{"compound": "Mg3TeO6", "space_group": "R3", "method": "r2SCAN", "E_form [eV per atom]": -2.33}
{"compound": "Sb₂₀S₃F₅₄", "space_group": "P1, triclinic", "method": "HSE06", "calculated band gap including spin-orbit coupling [eV]": 3.94}
{"compound": "Sc₄Zr₂Ti₃Al₁₉", "space_group": "P4/mmm, tetragonal", "system": "(100) surface plane", "method": "r2SCAN+rVV10", "surface formation energy [J/m^2]": 1.77}
{"compound": "Sc2TiN3", "space_group": "P4/nmm", "method": "r2SCAN", "E_form [eV per atom]": -2.08}
{"compound": "Tl2Sn2S5", "space_group": "C2/c", "method": "r2SCAN+rVV10", "net magnetization [μB per atom]": 0.00}
{"compound": "beta-silver gallate", "method": "the study of doping limits (r2SCAN, against HSE06's band edges)", "n-type pinning energy below the CBM [eV]": -0.39}
{"compound": "Mg4Sn11Te16", "space_group": "P4/mmm", "system": "(101) surface", "method": "r2SCAN+rVV10", "surface formation energy [J/m^2]": 0.35}
{"compound": "Li₄Mg₉Ta₂O₁₆", "space_group": "R3̄m, rhombohedral", "method": "r2SCAN", "calculated E_gap [eV]": 4.57}